Computed values

Within r2SCAN, the H interstitial near the interface between HfO2/SiO2 and Si0.75Ge0.25(001) strained to Si (3.7 Å into the Si0.75Ge0.25 from interface 1, the upper (001) face of Si0.75Ge0.25 against SiO2, bonded to 2 Si at charge +1, bonded to 1 Si at charge -1, Fermi level at the VBM of Si0.75Ge0.25, against H2 molecules) (remark: one site in one model; not checked against measurements) is found to have a formation energy, charge state +1 of 1.18 eV, a formation energy, charge state 0 of 1.44 eV and a formation energy, charge state -1 of 1.88 eV.
Within DD-PBE0, substitutional N on the O site in amorphous Ga-Zn-O (Ga:Zn = 2:1) (site: O, original coordination: 2 Ga (1.80, 1.84 Å) + 1 Zn (2.13 Å), Fermi level: CBM, reference states: ½N2 and ½O2) (remark: a learned potential made the glass; not checked against measurements, and a related check on crystals missed; a single hole may be bound too weakly; one site in one model; includes a lasting rearrangement of the glass) is found to have a formation energy of the defect in the 0 charge state of 4.31 eV.